First-principles data

Crystal, Symmetry, Case, Functional, Remark, Result
α-Al₂O₃, -, "C on the Al site next to Ca on the Al site (C_Al–Ca_Al), net charge 0 e", r²SCAN, -, "O Bader charge (one atom, 0.9 Å from the defect center) -1.34 e; O Bader charge (one atom, 1.9 Å from the defect center) -1.37 e; O Bader charge (one atom, 2.2 Å from the defect center) -1.64 e; O Bader charge (one atom, 2.4 Å from the defect center) -1.62 e; q_Bader(O) for one atom 2.7 Å from the defect center (lower of 2 distinct values at this distance) -1.65 e; net Bader charge of one oxygen atom located 2.7 Å from the center of the defect, for the higher-valued of 2 kinds of site there -1.42 e"
m-ZrO₂, -, "Ca on the Zr site next to a vacant O site (Ca_Zr–Va_O), charge -2, on the O site with 3 Zr at 2.05 to 2.16 Å, atom: O with 2 Zr at 1.96 to 2.07 Å and 1 Ca at 2.20 Å, 2.2 Å from the defect", r²SCAN, the vacancy's electrons may be shared out unevenly, ground-state Bader charge of O -1.30 e; change in O Bader charge relative to the perfect crystal 0.00 e
bare monoclinic HfO2(001), -, "surface O atom (bonded to 2 Hf, and to Si of the adsorbate; 0.1 Å above the adsorbate-free surface's top heavy atom) beside reacted SiF4 (split into F3Si (on Hf and O) and F (on Hf)), coverage 0.95 per nm²", r²SCAN on r²SCAN+rVV10 geometries, "the surface is metastable, as it has a lower form; other products may be lower", ground-state Bader charge of O -1.52 e; q_Bader(O) with the core hole (hole charge included) -0.87 e
amorphous SiO2 with 2.1 OSiMe3 and 2.1 OH per nm², -, "O atom (in O3; bonded to O, and to C of the surface) of reacted O3 (turned into CH3O3 (with CH3 from the slab, on Si)), coverage 0.69 per nm²", r²SCAN on r²SCAN+rVV10 geometries, "one small patch, and a learned potential made the glass; the surface is metastable, as it has a lower form; other products may be lower", ground-state Bader charge of O -0.56 e; q_Bader(O) with the core hole (hole charge included) -0.30 e; Bader electron gain ΔN of the adsorbate in response to core ionization (overestimates the transferred charge) 0.35
zircon-type ZrSiO₄, -, "F on the O site next to Y on the Zr site (F_O–Y_Zr), charge 0, atom: O with 1 Si at 1.61 Å, 1 Zr at 2.20 Å and 1 Y at 2.22 Å, 2.2 Å from the defect", r²SCAN, -, ground-state Bader charge of O -1.50 e; change in O Bader charge relative to the perfect crystal -0.02 e
hexagonal La₂O₃(0001) hydroxylated to 10.0 OH groups/nm², -, "O atom (in C4H13N2OTi; bonded to H and Ti; accepting an H bond from O) of the adsorbed product of the step O-Ti(NMe2)3* + H2O → O-Ti(NMe2)2(OH)* + HNMe2 (earlier: Ti(NMe2)4 binds at O-H and loses NMe2 as HNMe2), surface coverage 0.83 nm⁻²", r²SCAN on r²SCAN+rVV10 geometries, "one of several forms of this termination; the surface is metastable, as it has a lower form; the product may have lower forms", ground-state Bader charge of O -1.27 e
clean (110) surface of tungsten, -, "O atom (bonded to N, and to W of the surface) of intact adsorbed N2O, surface coverage 0.88 nm⁻²", r²SCAN on r²SCAN+rVV10 geometries, "at best metastable, as a reacted form is lower", ground-state Bader charge of O -0.66 e; q_Bader(O) with the core hole (hole charge included) -0.47 e; Bader electron gain ΔN of the adsorbate in response to core ionization (overestimates the transferred charge) 0.78
Ge(100)-(2×1) slab with one OH at the same end of every dimer in a row and one H at the opposite end, -, "surface O atom (bonded to Ge, and to Si of the adsorbate; level with the adsorbate-free surface's top heavy atom) beside the adsorbed product of the step O-H* + Si2Cl6 → O-Si(SiCl3)Cl2* + HCl (SiCl3 = trichlorosilyl), surface coverage 0.78 nm⁻²", r²SCAN on r²SCAN+rVV10 geometries, the product may have lower forms, ground-state Bader charge of O -1.47 e; q_Bader(O) with the core hole (hole charge included) -0.87 e
bare GaN(10-10), -, "O atom (bonded to O, and to N of the surface) of intact adsorbed O3, coverage 1.01 per nm²", r²SCAN on r²SCAN+rVV10 geometries, "at best metastable, as a reacted form is lower", ground-state Bader charge of O -0.28 e
rhombohedral LaAlO₃, -, "Hf on the Al site next to H at an interstitial site (Hf_Al–Hᵢ), charge 0, atom: O with 1 Al at 1.85 Å, 1 Hf at 2.07 Å and 3 La at 2.33 to 3.12 Å, 2.1 Å from the defect", r²SCAN, -, ground-state Bader charge of O -1.42 e; change in O Bader charge relative to the perfect crystal 0.13 e
clean Cu₂O(111) surface, -, "surface O atom (bonded to H and Cu, and to Si of the adsorbate; donating an H bond to O; 1.1 Å above the adsorbate-free surface's top heavy atom) beside reacted SiHMe3 (split into C3H9Si (on O) and OH (with O from the slab, with no bond to the surface)), surface coverage 0.81 nm⁻²", r²SCAN on r²SCAN+rVV10 geometries, "another termination may be more stable; the surface is metastable, as it has a lower form; includes a rearrangement of the slab; other products may be lower", ground-state Bader charge of O -1.45 e; q_Bader(O) with the core hole (hole charge included) -0.91 e
ordered Hf₀.₅Zr₀.₅O₂, Pc, "Mg on the Hf site next to W on the Hf site (Mg_Hf–W_Hf), defect with net charge 0 in the polar orthorhombic polymorph, (001) planes occupied alternately by hafnium and zirconium", r²SCAN, -, "O Bader charge (one atom, 3.0 Å from the defect center) -1.33 e; O Bader charge (one atom, 3.2 Å from the defect center) -1.25 e; O Bader charge (one atom, 3.7 Å from the defect center) -1.24 e; O Bader charge (one atom, 3.8 Å from the defect center) -1.36 e; mean Bader charge per atom for 2 O atoms lying 3.9 Å from the defect center -1.31 e; O Bader charge (one atom, 4.1 Å from the defect center) -1.32 e"
"hydroxylated wurtzite ZnO(101̄0) with 3.0 on-top OH, 3.0 μ-OH and 3.0 H₂O per square nanometre", -, "surface O atom (bonded to H, and to Mo of the adsorbate; donating an H bond to O; 2.3 Å above the adsorbate-free surface's top heavy atom) beside reacted MoO2Cl2 (split into ClHMoO3 (with OH from the slab, with no bond to the surface) and Cl (on Zn)), surface coverage 0.75 nm⁻²", r²SCAN on r²SCAN+rVV10 geometries, other products may be lower, ground-state Bader charge of O -1.16 e
Ti₃AlC(001)/amorphous HfO₂/Ti₃AlC(001), -, O atom (bonded to 3 Hf at 1.99 to 2.04 Å; 2.5 Å from the defect's centre; 4.7 Å into the amorphous HfO2 from the electrode's outer plane) at an O vacancy (3.8 Å into the amorphous HfO2 from the electrode's outer plane) in a stack, r²SCAN, one small model of the interface; the stack's own moments are left out, "ground-state Bader charge of O -1.33 e; on-site electron population difference, core-hole state minus ground state, in bands within ~1 eV of EF 0.00"
hydroxylated anatase TiO₂(001) at a terminal OH coverage of 4.7 nm⁻², -, "surface O atom (bonded to H, and to C of the adsorbate; accepting an H bond from O, donating an H bond to O; 1.3 Å above the adsorbate-free surface's top heavy atom) beside reacted MeCHO (turned into C2H5O2 (with OH from the slab, on Ti)), surface coverage 0.78 nm⁻²", r²SCAN on r²SCAN+rVV10 geometries, the real surface's full reconstruction is left out; other products may be lower, ground-state Bader charge of O -1.20 e; q_Bader(O) with the core hole (hole charge included) -0.92 e
Pt(111) surface with a 1/4 ML (2×2) oxygen overlayer in fcc hollow sites, -, "surface O atom (bonded to Pt, and to Ru of the adsorbate; 0.9 Å above the adsorbate-free surface's top heavy atom) beside the adsorbed product of the step RuCp2 → Ru(C5H5)* + C5H5*, surface coverage 0.94 nm⁻²", r²SCAN on r²SCAN+rVV10 geometries, the program warned about the relaxation's electronic state; the product may have lower forms, ground-state Bader charge of O -0.72 e; q_Bader(O) with the core hole (hole charge included) -0.58 e
"amorphous Si₂N₂O with surface densities of 1.7 NH₂, 3.4 OH and 3.4 NH per nm²", -, "O atom (bonded to N of the surface; accepting an H bond from O) of reacted O3 (split into O2 (on Si) and H2NO (with NH2 from the slab, with no bond to the surface)), surface coverage 0.85 nm⁻²", r²SCAN on r²SCAN+rVV10 geometries, "one small patch, and a learned potential made the glass; the surface is metastable, as it has a lower form; other products may be lower", ground-state Bader charge of O -0.39 e
clean TiN(100) surface, -, "O atom (in C5O5W; bonded to C) of the adsorbed product of the step W(CO)6 → W(CO)5* + CO*, surface coverage 0.86 nm⁻²", r²SCAN on r²SCAN+rVV10 geometries, the program warned about the relaxation's electronic state; the product may have lower forms, ground-state Bader charge of O -1.13 e
wurtzite BeO, P63mc, "B on Be's site, charge -1", r²SCAN, -, "mean Bader charge per atom for 2 O atoms lying 1.5 Å from the defect center -1.68 e; O Bader charge (one atom, 1.6 Å from the defect center) -1.70 e; mean Bader charge per atom for 2 Be atoms lying 1.8 Å from the defect center 1.70 e; mean Bader charge per atom for 2 Be atoms lying 2.4 Å from the defect center 1.72 e; mean Bader charge per atom for 3 O atoms lying 2.6 Å from the defect center -1.71 e; O Bader charge (one atom, 2.7 Å from the defect center) -1.74 e"
beta-Ga₂O₃, -, "Al on the Ga site next to Al on the Ga site (Al_Ga–Al_Ga), Ga site (6 × O, 1.94–2.08 Å), q = 0", r²SCAN, -, mean Bader charge per atom for 2 O atoms lying 1.3 Å from the defect center -1.46 e; mean Bader charge per atom for 2 O atoms lying 2.3 Å from the defect center -1.40 e; mean Bader charge per atom for 2 O atoms lying 2.5 Å from the defect center -1.38 e; mean Bader charge per atom for 2 Ga atoms lying 2.6 Å from the defect center 1.99 e; mean Bader charge per atom for 4 O atoms lying 3.1 Å from the defect center -1.40 e; mean Bader charge per atom for 2 Ga atoms lying 4.0 Å from the defect center 1.99 e
periclase (MgO), -, "Ga on the Mg site next to a vacant O site (Ga_Mg–Va_O), charge +1, atom: O with 5 Mg at 2.09 to 2.12 Å and 1 Ga at 2.13 Å, 2.1 Å from the defect", r²SCAN, -, ground-state Bader charge of O -1.60 e; change in O Bader charge relative to the perfect crystal 0.07 e
alpha-SnO, -, "In on the Sn site next to Y on the Sn site (In_Sn–Y_Sn), net charge 0 e", r²SCAN, -, "mean Bader charge per atom for 2 O atoms lying 2.8 Å from the defect center -1.35 e; mean Bader charge per atom for 2 O atoms lying 3.0 Å from the defect center -1.31 e; Sn Bader charge (one atom, 3.2 Å from the defect center) 1.28 e; mean Bader charge per atom for 2 O atoms lying 3.8 Å from the defect center -1.35 e; Sn Bader charge (one atom, 3.8 Å from the defect center) 1.32 e; mean Bader charge per atom for 2 O atoms lying 3.9 Å from the defect center -1.31 e"
"bixbyite-phase Y₂O₃(111) after hydroxylation, with 3.1 OH/nm² in bridging positions", -, "surface O atom (bonded to 3 Y, and to Al of the adsorbate; 0.3 Å below the adsorbate-free surface's top heavy atom) beside the adsorbed product of the step O-H* + AlMe3 → O-AlMe2* + CH4, surface coverage 0.52 nm⁻²", r²SCAN on r²SCAN+rVV10 geometries, the product may have lower forms, ground-state Bader charge of O -1.56 e; q_Bader(O) with the core hole (hole charge included) -0.91 e
added oxygen atom in amorphous Ru₅₀Zr₅₀, -, "strongest binding site in one cell, Zr neighbor distances 2.09/2.14/2.16/2.17 Å", r²SCAN, "a most stable site has a host atom moved to another place, and a lower one may have been missed; a learned potential made the glass", atoms-in-molecules (AIM) net charge on the O atom -1.43 e; est. partial vol. of O 4.4 Å^3; largest shift in a host atom's position (one ruthenium atom) 3.55 Å